{"formula": "rutile titanium dioxide", "sg": "P4_2/mnm, no. 136", "case": "Ta substituting for Ti (Ta_Ti), charge 0, spin 1/2, about C2v symmetry, nucleus: Ti with 6 O at 1.86 to 2.03 Å, 2.86 Å from the atom with the most spin, the lower in isotropic coupling's size of 2 such", "xc": "PBEsol on HSE06 geometries", "remark": "not checked against measurements; the defect's images may have set the spin's place", "quadrupole coupling eQVzz/h of ⁴⁷Ti [MHz]": 22.0}